First-principles data

harmonic transition-state theory on r²SCAN+rVV10//rev-vdW-DF2 run on surface reaction CH2(a) → CH(a) + H(a) on the N termination of ε-TaN(10-11) (remark: the same calculation in rev-vdW-DF2 missed its lab check on barriers) finished: log₁₀ of the forward rate constant kf (s⁻¹) at 200 °C = 9.6, log₁₀ of the forward rate constant kf (s⁻¹) at 300 °C = 10.2, log₁₀ of the forward rate constant kf (s⁻¹) at 400 °C = 10.6, common logarithm of the rate constant of the back reaction in s⁻¹ per site, at 300 °C and unit coverages = 2.7
harmonic transition-state theory on RPBE//rev-vdW-DF2 run on reaction SiCH3* + H* → CH4* + Si* on Mo(110) (remark: only an estimate, as no saddle converged) finished: log10 of the site-normalized forward rate constant in s⁻¹ at unit coverages, 200 °C = -7.4, log10 of the site-normalized forward rate constant in s⁻¹ at unit coverages, 300 °C = -4.0, log10 of the site-normalized forward rate constant in s⁻¹ at unit coverages, 400 °C = -1.7, common logarithm of the rate constant of the back reaction in s⁻¹ per site, at 300 °C and unit coverages = 0.1
LC-ωPBE-D3(BJ)/SMD//B3LYP-D4 run on cleavage of the Si–C bond in Si(OH)3-CH2SiH3 (model cluster for SiC or SiCO) by aqueous F⁻, 4 additional explicit water molecules, 1 M etchant, associative mechanism (remark: this method missed its lab check; the change with temperature is unreliable) finished: log10 of the Eyring rate constant per bond (s⁻¹) at 80 °C and 1 M etchant = -11.8
LC-ωPBE-D3(BJ)/SMD//B3LYP-D4 run on wet-etch step in which aqueous OH⁻ and N(CH3)4⁺ together break the Ge-Si bond of the SiGe model GeH2(SiH3)-SiH3, 3 additional explicit water molecules, 1 M preassociated etchant, direct pathway without adduct formation (remark: this method missed its lab check) finished: Gibbs free energy of association of the separated reactants into the reactant complex at 25 °C = 23.4 kJ mol⁻¹, free energy at 25 °C of the bond-cleaved intermediate with a new group on the centre, relative to the isolated reactants = 114.9 kJ mol⁻¹, free energy of the hydrogen-transfer transition state TS2 with respect to the isolated reactants at 25 °C = 123.2 kJ mol⁻¹, G(product complex) − G(separated reactants) at 25 °C = 22.3 kJ mol⁻¹
rev-vdW-DF2 run on subsurface interstitial N under the Ni/Si-terminated NiSi(111) surface, axes b < a < c, the most weakly bound atom of an adsorbed layer of 5.2 N atoms/nm² (4 per cell), with the others left on the surface, most stable site 2.15 to 4.3 Å deep (remark: the layer reconstructs the surface, and other reconstructions may be lower) finished: wavenumber ν̃ of the lowest of three localised nitrogen vibrations in a static lattice = 323 cm⁻¹, ν_mid(N) (middle of 3 modes, fixed host) = 490 cm⁻¹, wavenumber ν̃ of the highest of three localised nitrogen vibrations in a static lattice = 716 cm⁻¹
r²SCAN+rVV10//rev-vdW-DF2 run on CH2NC(CH3)NC on the mixed cobalt/silicon-terminated CoSi (100) surface (remark: the same calculation in rev-vdW-DF2 missed its lab check; the slab's lower magnetic state isn't used) finished: formation energy taking CH4(g), NH3(g) and H2(g) as reference states = 5.65 eV
r2SCAN run on wurtzite GaN with Ca on 16.7% of the cation sites and Si on 16.7% of the cation sites, (0001) film at +2% biaxial strain, one quasi-random Ga32Ca8Si8N48 cell, single domain (remark: the same calculation in r2SCAN+rVV10 missed its lab check) finished: d33,eff of a clamped film along the film normal = 3.80 pm/V
PBEsol on HSE06 geometries run on m-HfO2, F_O–C_O, charge 0, spin 1/2, on the O site with 4 Hf at a mean 2.20 Å and the O site with 3 Hf at a mean 2.08 Å, about C1 symmetry, nucleus: Hf with 5 O at 2.02 to 2.27 Å, 1 C at 2.19 Å and 1 F at 2.34 Å, 2.19 Å from the atom with the most spin (remark: this charge is never the stable one; the isotropic part lacks core polarization) finished: ¹⁷⁷Hf isotropic hyperfine parameter a_iso = 31.9 MHz, axial part (A∥ − A_iso)/2 of the ¹⁷⁷Hf hyperfine tensor = 5.18 MHz
LAK on r²SCAN geometries run on amorphous In-Ga-O with In:Ga = 3:1, O atom (bonded to 4 In at 2.13 to 2.40 Å), non-defective cell, melt-quench realization 3 (remark: such values missed their lab check; a learned potential made the glass) finished: ¹⁷O quadrupolar coupling constant C_Q = -1.75 MHz
r2SCAN run on amorphous Ga2O3 (a-Ga2O3), O atom (bonded to 3 Ga; 3.72 Å from the defect) at interstitial H (charge -1; as a hydroxyl; nearest metals Ga at 2.4 Å, Ga at 2.4 Å, Ga at 2.8 Å, Ga at 3.2 Å and Ga at 3.4 Å) (remark: not checked against measurements; a learned potential made the glass; metals trap two of the electrons, and in HSE06 such forms are almost never as stable as charge +1; includes a lasting rearrangement of the glass; without the cell's charged background, about 0.2 eV higher per unit of positive charge; with the core hole its sign may differ) finished: initial-state contribution to the O 1s binding energy shift from the average over O atoms in the defect-free film = -0.62 eV, initial-state chemical shift of the O 1s XPS binding energy from the same atom's defect-free value = -0.10 eV
PBE0-D3(BJ) run on gaseous SbMe2(nPr) finished: shortest Sb-C bond in the coordination sphere of the central atom = 2.157 Å, maximum Sb-C distance between the central atom and its ligands = 2.166 Å, q_IAO of the central Sb = 0.72 e, Bader partial charge on the Sb centre = 1.06 e
rev-vdW-DF2 run on atomic Si adsorbed on Ir(111) precovered with 7.8 Si per nm², 1.03 nm² cell finished: net QTAIM charge on the adsorbate = 0.67 e, change in surface work function after adsorption = -0.01 eV, top harmonic vibrational frequency of the adsorbed species = 284 cm⁻¹